Simulation summary

[PBEsol on r2SCAN geometries] amorphous Al2O3 film with Mo(110) top and bottom electrodes and 6.2 × 10¹⁴ cm⁻² of extra oxygen, N on O's site (1.0 Å outside the electrode's outer plane; nearest its centre are N at 0.0 Å, Al at 1.9 Å and Mo at 2.0 Å) in a stack (remark: atoms' shifts narrowly missed their lab check; one small model of the interface; the stack has a lower, rebuilt form; includes a wider rearrangement of the stack; atoms move off their sites): defect-induced ΔE_B(O 1s) (initial state, one atom 2.6 Å from the defect center, higher of 2 distinct values there) = -0.15 eV, initial-state shift in the 1s binding energy of one oxygen atom caused by the defect centered 2.8 Å away = -0.08 eV, initial-state shift in the 2p binding energy of one aluminum atom caused by the defect centered 2.9 Å away = -0.03 eV, initial-state shift in the 3d binding energy of one molybdenum atom caused by the defect centered 3.1 Å away = -0.24 eV, initial-state shift in the 3d binding energy of one molybdenum atom caused by the defect centered 3.3 Å away = 0.01 eV, initial-state ΔBE(O 1s) due to the defect (single atom, lower ΔBE of 2 site types 3.5 Å from defect center) = -0.29 eV
[transition-state theory on r2SCAN+rVV10] bare (10-10) surface of wurtzite ZnO, ligand transfer O* + GeF4 → O-GeF3* + F*, which hands F to a top Zn atom (originally bonded to 3 O), cell area 1.34 nm² (remark: not checked against measurements; a higher saddle may lie on the way; the saddle covers only a later part of the step): log10 k (k in s⁻¹) at 150 °C, starting from the adsorbed state = 3.2, log10 k (k in s⁻¹) at 250 °C, starting from the adsorbed state = 4.9, log10 k (k in s⁻¹) at 350 °C, starting from the adsorbed state = 6.0
[HSE06] θ-aluminum oxide, Sn hopping between interstitial positions, path: the lowest for long-range travel along one line, charge 0 (remark: not checked against measurements): migration energy ΔE_m = 0.49 eV
[r2SCAN+rVV10//rev-vdW-DF2] reaction Al(dmap)(CH3)2* → Al(dmap)(CH3)* + CH3* on Al-terminated NiAl(100), dmap: 1-dimethylamino-2-propoxide (remark: the same calculation in rev-vdW-DF2 missed its lab check; no saddle, as the path falls straight to the products): energy barrier of the proposed pathway from the adsorbed reactant = 0.01 eV, energy of the highest point on the proposed path relative to the gas-phase reactant = -2.45 eV
[HSE06] baddeleyite-type hafnia, Si_Hf-Nb_Hf complex, charge 0, spin 1/2, about C1 symmetry, nucleus: Hf with 7 O at 2.05 to 2.25 Å, 3.42 Å from the atom with the most spin (remark: hardly checked against measurements for such a metal; the isotropic part lacks core polarization): hafnium-177 hyperfine interaction tensor eigenvalue closest to zero = 11.7 MHz, intermediate-magnitude principal value of the ¹⁷⁷Hf hyperfine tensor = 12.3 MHz, principal component of A(¹⁷⁷Hf) with the largest absolute value = 12.7 MHz
[PBEsol] S substituting for Co at the Σ9 (221)[1-10] symmetric tilt grain boundary in fluorite CoSi2, 0.79 solute atoms per nm² (remark: not checked against measurements; the solute's site lies off the boundary plane): most-stable-site segregation energy, bulk CoSi2 same-site reference, negative when bound = 0.07 eV
[PBEsol + Landauer transport] Cl at the Σ19 (331)[1-10] symmetric tilt CSL boundary in fcc Cu, occupying Cu lattice sites, 0.9 solutes per nm² (remark: the same calculation in r2SCAN missed its lab check on pure metals' clean boundaries; may not be converged): solute-induced increase in specific grain boundary resistance = 0.117 fΩ m², resistance–area product (RA) = 0.369 fΩ m², 1 − T̄ (T̄ = mean electron transmission probability) = 29.9 %, Landauer conductance per unit area = 0.8107 ×10¹⁵ S/m²
[RPBE + transition-state theory with a kT/h prefactor] a Ge dangling bond (backed by three O) near the interface of GeO2 on Ge(001), 3.7 Å into the amorphous GeO2 from interface 2, total charge 0, reaction: Ge• + HF → Ge-F + H (remark: one path at one site in one model; not checked against measurements): order of magnitude, log10(k/s⁻¹), of the forward rate with zero-point vibrational energy correction at 125 °C = -8.6, order of magnitude, log10(k/s⁻¹), of the forward rate with zero-point vibrational energy correction at 400 °C = 0.4, log10 k_r (s⁻¹, ZPE-corrected, T = 125 °C) = 6.7, log10 k_r (s⁻¹, ZPE-corrected, T = 400 °C) = 9.5
[PBE0-D3(BJ)/SMD//B3LYP-D4] aqueous Al(OH)2(H2O)-NHAl(OH)2(H2O) + H2SO4 reaction (Al–N cleavage, AlN cluster model), 3 extra explicit H2O, [preassociated etchant] = 1 M, via initial coordination of the entering group to the metal (remark: this method missed its lab check; the change with temperature is unreliable; the metal has fewer neighbors than in many solids, so may react far more easily than its film; the metal may hold too few waters; ωB97M-V's barriers on metals are below measured ones; forms with a further bridge, which can be much lower, were left out): log10 of the pseudo-first-order Eyring rate constant per bond in s⁻¹ at 80 °C and 1 mol/L preassociated etchant = 3.1, log10 of the pseudo-first-order Eyring rate constant per bond in s⁻¹ at 160 °C and 1 mol/L preassociated etchant = 5.0
[r2SCAN with spin–orbit coupling + Boltzmann transport] orthorhombic CaAg2 (Imma) (remark: the same calculation in r2SCAN missed its lab check): electron-phonon resistivity at 373 K along [100] = 7.35 micro-ohm cm, phonon-limited electrical resistivity along b at 373 K = 13.6 micro-ohm cm, ρ_ph along the c axis at 373 K = 10.4 micro-ohm cm, directionally averaged electron-phonon resistivity at 373 K = 9.80 micro-ohm cm
[r2SCAN] a-GaZnO (Ga:Zn = 2:1), O atom (neighbours Ga at 1.80 Å (which has 4 O), Ga at 1.85 Å (4 O), Zn at 1.97 Å (4 O); 2.37 Å from the defect) at an O vacancy (charge +1; the missing O was bonded to 2 Ga and 1 Zn; nearest metals Ga at 1.7 Å, Zn at 2.3 Å, Ga at 3.1 Å, Ga at 3.3 Å and Ga at 3.4 Å) (remark: a learned potential made the glass; it may ionize in a larger cell; this form is never the stable one in HSE06): s-orbital spin population in the atom's PAW sphere = 0.010 electrons, l = 1 projected spin population in the atom's PAW augmentation sphere = 0.053 electrons
[r2SCAN on HSE06 geometries] ZrSiO4 (I41/amd), Y on Zr's site next to Y on Zr's site, charge -1, spin 1/2, about Cs symmetry, nucleus: O with 1 Si at 1.61 Å, 1 Y at 2.23 Å and 1 Zr at 2.23 Å, 2.97 Å from the atom with the most spin, mean of 2 alike (remark: in a test radical the isotropic part was over 25% off the all-electron value): ¹⁷O hyperfine coupling (A_xx + A_yy + A_zz)/3 = -5.19 MHz, A_dip(¹⁷O) (A∥ = A_iso + 2A_dip) = -5.83 MHz
[ωB97M-V/SMD//B3LYP-D4] silicon–silicon bond cleavage of SiH3–SiH3 by F⁻ in water, modelling silicon, with 2 extra explicit water molecules and 1 M etchant, via an associative route (remark: this method missed its lab check; no saddle was found, so a constrained structure stands in for it): relative Gibbs energy of the third transition state (Si-O bond formation, 25 °C, separated reactants = 0) = 71.1 kJ/mol
[optB88-vdW//rev-vdW-DF2] transfer of one hydrogen atom from HCOOH* to the surface, leaving HCOO*, on Rh(211) initially covered with 1.7 EtCp groups/nm², A = 1.78 nm² (remark: the same calculation in rev-vdW-DF2 missed its lab check on clean surfaces' barriers; any barrier to entering the layer is left out): transition-state energy referenced to the vapor-phase reactant = -0.80 eV
[r2SCAN+rVV10] 8-formula-unit brookite TiO2 cell containing 1 Pb in place of Ti and 1 vacant O site, stress-free P1 structure, lowest-energy arrangement identified (remark: not checked against measurements; the brookite cell's phonons weren't tested): effective number of neighbours coordinating lead = 3.7
[r2SCAN ΔSCF on r2SCAN+rVV10 geometries] bare (-111) surface of monoclinic ZrO2, C atom (bonded to 2 H, C and Zn, and to Zr of the surface) of intact adsorbed ZnEt2, adsorption density 0.75 nm⁻² (remark: not checked against measurements): core-level binding-energy shift of C 1s with respect to C bonded to 2 H, C and Zn in ZnEt2 vapor = -0.93 eV, ΔE_i for C 1s relative to C bonded to 2 H, C and Zn in gaseous ZnEt2 = 0.38 eV, final-state (screening) part of the C 1s shift (relative to C bonded to 2 H, C and Zn in gaseous ZnEt2) = -1.31 eV
[r2SCAN+rVV10//rev-vdW-DF2] reaction (CH3)2NNH2* → N(CH3)2* + NH2* on Ru(0001) precovered with 2.9 tmm per nm², 1.02 nm² cell, tmm: trimethylenemethane (remark: the same calculation in rev-vdW-DF2 missed its lab check on clean surfaces' barriers; any barrier to entering the layer is left out): transition-state energy referenced to the vapor-phase reactant = -0.29 eV
[r2SCAN+rVV10] Ag(111) slab, initially bare, with H surface coverage of 4.6 atoms per square nanometre, cell area 0.86 nm² (remark: from a provisional projection): avg. H-Ag ICOHP (fcc hollow, added H bonded to 3 Ag) = -1.22 eV, mean ICOBI per H–Ag bond for H adsorbed in an fcc hollow and coordinated to 3 Ag = 0.18
[PBE0-D3(BJ)/SMD//B3LYP-D4] Mo-O hydrolysis step in acidic wet etching of MoO3 (modeled by the MoO2(OH)-OMoO2OH cluster) with aqueous H3O⁺, 3 more waters included explicitly, 1 mol dm⁻³ etchant, proceeds by hydrolysis (remark: this method missed its lab check; the change with temperature is unreliable; the metal has fewer neighbors than in many solids, so may react far more easily than its film; the metal may hold too few waters; ωB97M-V's barriers on metals are below measured ones; forms with a further bridge, which can be much lower, were left out): log10 of the per-bond transition state theory rate in s⁻¹ at 80 °C in 1 M etchant = 1.2, log10 of the per-bond transition state theory rate in s⁻¹ at 160 °C in 1 M etchant = 1.4
[ωB97M-V/C-PCM//B3LYP-D4] SiH2(GeH3)-GeH3 + HO2⁻ reaction in aqueous solution (Si–Ge bond oxidation, SiGe cluster model), 1 extra explicit H2O, 1 M etchant, multistep oxidation (remark: this method missed its lab check; with so few waters the separated reactants lie too high, so the etchant seems too reactive): Gibbs free energy of the reactant complex relative to the separated reactants at 25 °C = 36.5 kJ/mol, Gibbs free energy of the first transition state (Si-O bond formation) relative to the separated reactants at 25 °C = 21.9 kJ/mol, ΔG(INT) vs. separated reactants (adduct, 25 °C) = -18.3 kJ/mol, Gibbs free energy of TS2 (Ge–O bond formation, Si–Ge and O–O bond cleavage) relative to the separated reactants at 25 °C = 16.8 kJ/mol, ΔG_PC relative to isolated reactants (T = 25 °C) = -427.9 kJ/mol
[r2SCAN on HSE06 geometries] silicon (Si), N_i-Bi_Si complex, charge +1, spin 1/2, about Cs symmetry, nucleus: Si with 4 Si at 2.34 to 2.36 Å, 5.73 Å from the atom with the most spin, mean of 2 alike (remark: sensitive to the k-mesh): local spin population from Voronoi analysis = 0.010 electrons
[r2SCAN with HSE06 band edges] orthorhombic ordered Mg0.5Zn0.5O (Pmc21), Ag_Zn center, ordered phase of the alloy (remark: this method missed its lab check on levels): 0–0 transition energy for hole capture starting from charge state -1 = 1.98 eV, lattice reorganization energy λ (h⁺ capture, initial q = -1) = 0.57 eV, classical hole capture barrier (q = -1) = 0.86 eV
[HSE06 (partly with r2SCAN force constants) + T-matrix and Boltzmann transport] zinc-blende boron phosphide, Cl_i center, defects of charge +1 at 1 × 10²⁰ cm⁻³, no scattering by free electrons or holes (remark: the same calculation in r2SCAN missed its lab check on dopants that give free carriers; from a small supercell, whose images affect the defect strongly): avg. phonon-defect scattering rate (ΔIFC only, f = 1.5 THz) = 0.027 ns⁻¹, avg. phonon-defect scattering rate (ΔIFC only, f = 2 THz) = 0.088 ns⁻¹, avg. phonon-defect scattering rate (ΔIFC only, f = 3 THz) = 0.52 ns⁻¹, avg. phonon-defect scattering rate (ΔIFC only, f = 4 THz) = 2.3 ns⁻¹, avg. phonon-defect scattering rate (ΔIFC only, f = 6 THz) = 75 ns⁻¹, avg. phonon-defect scattering rate (ΔIFC only, f = 8 THz) = 91 ns⁻¹
[r2SCAN] cubic ZnS (F-43m) doped with Br on 6.25% of the S sites (1.6×10²¹ cm⁻³), neutral dopants on a regular lattice, r2SCAN cell of the dopant-free crystal, SOC off (remark: not checked against measurements): scattering potential of the dopant for conduction electrons (product of cell volume and r.m.s. matrix element, wave vector change 1.17 Å⁻¹, 1.21 eV from the band edge) = 12 eV Å³
[DD-r2SCAN + one-dimensional multiphonon theory with HSE06 coupling] tetragonal STO (I4/mcm), Os_Ti center, M_tot = 1 μ_B at q = +3, M_tot = 2 μ_B at q = +2 (remark: the carrier changes its orbital on the way; depends on the cell's size; may include a distortion of the host itself; from an extrapolated curve; other routes probably dominate; such values missed their lab check badly, and real capture can be far faster): electron capture cross-section σ_n at 300 K via direct multiphonon emission, defect charge q = +3 before capture = 2.2e-22 cm²
[r2SCAN] hexagonal zirconium diboride (ZrB2) (P6/mmm), O hopping between interstitial positions, at the top of the highest barrier on the 3D diffusion pathway, 2 B and 3 Zr neighboring O (remark: rough, from a coarse k-mesh): relaxation volume = 10.7 Å3
[HSE06 on r2SCAN geometries] non-crystalline In–Ga–Zn oxide with [In]:[Ga]:[Zn] = 3:2:1, Ga atom (bonded to 4 O; to 5 O without the defect; 2.07 Å from the defect) at an O vacancy (charge +2; the missing O was bonded to 1 In and 2 Ga; nearest metals Ga at 1.9 Å, Ga at 2.1 Å, In at 2.1 Å, In at 3.3 Å and Ga at 3.5 Å) (remark: such values missed their lab check; a learned potential made the glass; includes a lasting rearrangement of the glass): ⁷¹Ga quadrupole coupling C_Q (eQV_zz/h) = -18.3 MHz
[HSE06 on r2SCAN+rVV10 geometries] polar orthorhombic (Pca21) HfO2 with La on 6.25% of the cation sites and compensating vacancies on 1.56% of the O sites, clamped to the polar phase's (111) plane at -3% biaxial strain, in its own lowest orientation, one quasi-random Hf30La2O63 cell (remark: not checked against measurements): ΔE vs. polar Pca21 film = -1.8 meV per formula unit
[DD-PBE0 on HSE06 geometries] cubic yttria (Ia-3), Zn_Y center, charge 0, spin 1/2, on the Y site with 6 O at a mean 2.28 Å, about C1 symmetry, nucleus: O with 1 Zn at 2.21 Å and 3 Y at 2.26 to 2.35 Å, 3.08 Å from the atom with the most spin, mean of 2 alike (remark: a lower, rearranged state exists): ¹⁷O hyperfine coupling (A_xx + A_yy + A_zz)/3 = -3.44 MHz, A_dip(¹⁷O) (A∥ = A_iso + 2A_dip) = -4.96 MHz, ¹⁷O nuclear quadrupole coupling e²Qq/h = -2.92 MHz, local spin population from Voronoi analysis = 0.027 electrons
[r2SCAN] near-interface Ge dangling bond with two Si and one Ge back-bonds at SiO2 on strain-relaxed Si0.5Ge0.5(001), 0.9 Å into the Si0.5Ge0.5 from interface 1, total charge -1, reaction: Ge-H + H in a bond of the channel → bare Ge + H2 (remark: one path at one site in one model; the bonds that change differ from those named; the same calculation in HSE06 missed its lab check): E_TS − E_IS = 0.41 eV, reverse energy barrier = 0.26 eV, energy of the final state relative to the initial state = 0.15 eV
[HSE06] wurtzite GaN (P63mc), Mg on Ga's site next to Zn on Ga's site, charge -1, spin 1/2, about C1 symmetry, nucleus: Ga with 4 N at 1.94 to 1.96 Å, 4.86 Å from the atom with the most spin: ⁶⁹Ga quadrupole coupling constant = -3.68 MHz, electric field gradient asymmetry parameter = 0.58, local spin population from Voronoi analysis = 0.004 electrons, s-orbital spin population in the atom's PAW sphere = -0.001 electrons, local p-channel spin population (PAW-sphere projection) = 0.003 electrons, d contribution to the site's PAW-sphere spin magnetisation = 0.004 electrons
[optB88-vdW//rev-vdW-DF2] formation of Mo(C6H6)* and C6H6* from Mo(C6H6)2* on the (110) facet of Mo already carrying 1.1 C6H6* per nm², A = 1.75 nm² (remark: the same calculation in rev-vdW-DF2 missed its lab check on clean surfaces' barriers; the barrier may be too high, as the path starts above the reactants' lowest state; a lower path, on which other bonds change too, may exist; the path may rise further; any barrier to entering the layer is left out; only an estimate, as no saddle converged): transition-state energy referenced to the vapor-phase reactant = -0.05 eV